Calculated properties

formula & symmetry & system & theory & remark & result \\
\hline
amorphous SiO$_2$ with 4.1×10¹⁴ OH/cm² & - & HfI4 adsorbed on a full inhibitor layer of acetic acid (bound by AcOH + OH* → C2H3O2* + H2O; 3.4 per nm²), less one molecule per cell,, 1.45 nm² of surface per supercell & optB88-vdW//r2SCAN+rVV10 & not checked against measurements; one patch of a glass that a learned potential made; the slab has a lower form & energy change on adsorption of the intact molecule (negative if bound) -1.37 eV \\
ScNiGe & Pnma, #62 & DFT-r2SCAN optimised structure, b$_0$ < a$_0$ < c$_0$ & LAK & - & Sharvin conductance per unit area through the (001) plane 0.292 ×10¹⁵ S/m²; Sharvin conductance per unit area through the (100) plane 0.400 ×10¹⁵ S/m²; Sharvin conductance per unit area through the (010) plane 0.607 ×10¹⁵ S/m²; Sharvin conductance per unit area through the (110) plane 0.546 ×10¹⁵ S/m²; Sharvin conductance per unit area through the (101) plane 0.368 ×10¹⁵ S/m²; Sharvin conductance per unit area through the (011) plane 0.550 ×10¹⁵ S/m² \\
amorphous InGaZnO4 & - & O atom (bonded to 2 In and 1 Ga; 3.28 Å from the defect) at interstitial H (charge -1; as a hydroxyl; nearest metals Zn at 2.3 Å, Ga at 2.3 Å, In at 2.6 Å, Ga at 2.7 Å and Ga at 3.2 Å) & r²SCAN & not checked against measurements; a learned potential made the glass; it may ionize in a larger cell; metals trap two of the electrons, and in HSE06 such forms are almost never as stable as charge +1; includes a lasting rearrangement of the glass; without the cell's charged background, about 0.2 eV higher per unit of positive charge; with the core hole its sign may differ & O 1s XPS binding energy shift (initial-state approximation) referenced to the mean of all O sites in the defect-free film -0.32 eV; O 1s binding energy shift without final-state effects, relative to the same atom in the absence of the defect -0.58 eV \\
clean Si(100)-p(2×2) surface with asymmetric dimers & - & O atom (bonded to C, and to Si of the surface; O-C 1.31 Å, O-surface Si 1.83 Å) of intact adsorbed Cr(CO)6, 0.85 nm⁻² coverage & PBEsol ΔSCF on r2SCAN+rVV10 geometries & its lab check passed, but had no case like this; less sure, as electrons probably drifted into a level that the hole pulls down & O 1s binding energy (referenced to the vacuum level of the adsorbate-free surface, calibrated to one measured line) 537.32 eV \\